{"formula": "TlCa₅Co₂(SeO₃)₈", "sg": "C2", "xc": "r²SCAN+U", "density [g/cm³]": 3.86, "energy above competing phases [meV/atom]": 15}